Simulation summary

- Ru (ruthenium metal) [P63/mmc], uniaxial tension along [0001] superimposed on a constant hydrostatic pressure of 8 GPa, other stress components relaxed, stress and strain relative to the hydrostatic state: r²SCAN (remark: past the first instability in r2SCAN) lateral strain normal to both the tensile axis and [2-1-10] at 25% elongation -4.1 %
- Si (silicon) [Fd-3m], ordered alloy with B substituting for 1 of 16 Si atoms, charge-neutral Si15B cell with F-43m symmetry, under [111] uniaxial tensile stress, remaining stresses zero: r²SCAN transverse strain along [1-10] at 1% tensile strain -0.2 %, transverse strain along [1-10] at 2.5% tensile strain -0.5 %, transverse strain along [1-10] at 5% tensile strain -1.0 %, transverse strain along [1-10] at 7.5% tensile strain -1.4 %, transverse strain along [1-10] at 10% tensile strain -1.7 %, transverse strain along [1-10] at 12.5% tensile strain -1.8 %
- SiC [F-43m], in tension along [100], other stresses relaxed: r²SCAN lateral strain normal to both the tensile axis and [010] at 30% elongation -1.5 %, lateral strain normal to both the tensile axis and [010] at 32.5% elongation -1.3 %, lateral strain normal to both the tensile axis and [010] at 35% elongation -1.2 %, lateral strain normal to both the tensile axis and [010] at 37.5% elongation -1.0 %, lateral strain normal to both the tensile axis and [010] at 40% elongation -1.4 %
- Ta [Im-3m], in tension along [211], other stresses relaxed: r²SCAN lateral strain normal to both the tensile axis and [01-1] at 1% elongation -0.3 %, lateral strain normal to both the tensile axis and [01-1] at 2.5% elongation -0.7 %, lateral strain normal to both the tensile axis and [01-1] at 5% elongation -1.4 %, lateral strain normal to both the tensile axis and [01-1] at 7.5% elongation -2.0 %, lateral strain normal to both the tensile axis and [01-1] at 8.8% elongation -2.2 %, lateral strain normal to both the tensile axis and [01-1] at 10% elongation -2.3 %
- CeO2 (cerium dioxide) [Fm-3m], fluorite lattice, pulled along [110], free to deform laterally and in shear: r²SCAN (remark: past the first instability in r2SCAN) lateral strain normal to both the tensile axis and [001] at 30% elongation -8.7 %, lateral strain normal to both the tensile axis and [001] at 32.5% elongation -8.9 %, lateral strain normal to both the tensile axis and [001] at 35% elongation -9.2 %
- NiSi [Pnma], MnP-type structure, axes b < a < c, in tension along [010], other stresses relaxed: r²SCAN transverse strain along [100] at 18.8% tensile strain -3.3 %, transverse strain along [100] at 20% tensile strain -3.5 %
- TiN (titanium mononitride) [Fm-3m], compressed along the [111] axis, cell otherwise free to relax: r²SCAN ε_trans along [1-10] at ε_axial = −12% 3.6 %, ε_trans along [1-10] at ε_axial = −14% 4.4 %, ε_trans along [1-10] at ε_axial = −16% 5.3 %, ε_trans along [1-10] at ε_axial = −18% 6.3 %, ε_trans along [1-10] at ε_axial = −19.3% 7.1 %, ε_trans along [1-10] at ε_axial = −20% 7.6 %
- NiAl [Pm-3m], in tension along [110], other stresses relaxed: r²SCAN (remark: past the first instability in r2SCAN) transverse strain along [001] at 10% tensile strain -4.9 %, transverse strain along [001] at 12.5% tensile strain -5.6 %, transverse strain along [001] at 15% tensile strain -6.3 %, transverse strain along [001] at 17.5% tensile strain -6.8 %, transverse strain along [001] at 20% tensile strain -7.1 %, transverse strain along [001] at 22.5% tensile strain -7.5 %
- PtAl2 (platinum dialuminide) [Fm-3m], fluorite lattice, pulled along [111], free to deform laterally and in shear: r²SCAN transverse strain along [1-10] at 15% tensile strain -5.2 %
- BaTiO3 (BTO) [P4mm], tetragonal perovskite structure, in tension along [110], other stresses relaxed: r²SCAN (remark: in r2SCAN the structure is unstable, or nearly so, even before it's strained) transverse strain along [001] at 1% tensile strain -0.7 %, transverse strain along [001] at 2.5% tensile strain -1.5 %, transverse strain along [001] at 5% tensile strain -2.9 %, transverse strain along [001] at 7.5% tensile strain -3.8 %, transverse strain along [001] at 10% tensile strain -4.8 %, transverse strain along [001] at 12.5% tensile strain -5.6 %
- GaAs (gallium(III) arsenide) [F-43m], ordered alloy with Ge substituting for 1 of 8 Ga atoms, charge-neutral Ga7GeAs8 cell with F-43m symmetry, under [111] uniaxial tensile stress, remaining stresses zero: r²SCAN transverse strain along [1-10] at 1% tensile strain -0.3 %, transverse strain along [1-10] at 2.5% tensile strain -0.6 %, transverse strain along [1-10] at 5% tensile strain -1.1 %, transverse strain along [1-10] at 7.5% tensile strain -1.5 %, transverse strain along [1-10] at 10% tensile strain -1.8 %, transverse strain along [1-10] at 12.5% tensile strain -2.0 %
- TaAl3 (tantalum trialuminide) [I4/mmm], D022 structure, in tension along [110], other stresses relaxed: r²SCAN lateral strain normal to both the tensile axis and [001] at 1% elongation -0.1 %, lateral strain normal to both the tensile axis and [001] at 2.5% elongation -0.2 %, lateral strain normal to both the tensile axis and [001] at 5% elongation -0.4 %, lateral strain normal to both the tensile axis and [001] at 7.5% elongation -0.5 %, lateral strain normal to both the tensile axis and [001] at 10% elongation -0.8 %, lateral strain normal to both the tensile axis and [001] at 12.5% elongation -0.9 %
- C (carbon) [Fd-3m], compressed along the [110] axis, cell otherwise free to relax: r²SCAN ε_trans (⊥ load, ⊥ [001]) at ε_axial = −12% 0.0 %, ε_trans (⊥ load, ⊥ [001]) at ε_axial = −14% 0.0 %, ε_trans (⊥ load, ⊥ [001]) at ε_axial = −16% -0.1 %, ε_trans (⊥ load, ⊥ [001]) at ε_axial = −18% -0.1 %, ε_trans (⊥ load, ⊥ [001]) at ε_axial = −20% -0.1 %, ε_trans (⊥ load, ⊥ [001]) at ε_axial = −22% 1.0 %
- LiNbO3 (LN) [R3c], structure type LiNbO3, compressive load ∥ [0001], other σij = 0: r²SCAN ε_trans (⊥ load, ⊥ [2-1-10]) at ε_axial = −0.8% 0.2 %, ε_trans (⊥ load, ⊥ [2-1-10]) at ε_axial = −2% 0.5 %, ε_trans (⊥ load, ⊥ [2-1-10]) at ε_axial = −4% 1.1 %, ε_trans (⊥ load, ⊥ [2-1-10]) at ε_axial = −6% 1.6 %, ε_trans (⊥ load, ⊥ [2-1-10]) at ε_axial = −8% 2.3 %, ε_trans (⊥ load, ⊥ [2-1-10]) at ε_axial = −10% 2.9 %
- GeTe [R3m], polar rhombohedral structure, in tension along [0001], other stresses relaxed: r²SCAN transverse strain along [2-1-10] at 1% tensile strain -0.2 %, transverse strain along [2-1-10] at 2.5% tensile strain -0.4 %, transverse strain along [2-1-10] at 5% tensile strain -0.7 %, transverse strain along [2-1-10] at 6.2% tensile strain -0.9 %, transverse strain along [2-1-10] at 6.9% tensile strain -1.0 %, transverse strain along [2-1-10] at 7.5% tensile strain -1.1 %
- RuAl (ruthenium aluminide) [Pm-3m], compressed along the [100] axis, cell otherwise free to relax: r²SCAN (remark: the structure may change to another form before the highest stress; past the first instability in r2SCAN) ε_trans (⊥ load, ⊥ [010]) at ε_axial = −19.5% 9.2 %, ε_trans (⊥ load, ⊥ [010]) at ε_axial = −20% 9.8 %, ε_trans (⊥ load, ⊥ [010]) at ε_axial = −22% 11.9 %, ε_trans (⊥ load, ⊥ [010]) at ε_axial = −24% 13.9 %, ε_trans (⊥ load, ⊥ [010]) at ε_axial = −26% 15.7 %, ε_trans (⊥ load, ⊥ [010]) at ε_axial = −28% 17.2 %